r²SCAN predicts that YIn4 (Imma) (remark: metallic, and in good metals electrons carry most of the heat) has a bulk over shear modulus of 3.03, a longitudinal sound speed of 3.32 km/s, a transverse sound speed of 1.59 km/s, a mean sound speed of 1.79 km/s, a Debye temperature of 182 K and a minimum lattice thermal conductivity of 0.42 W/(m K).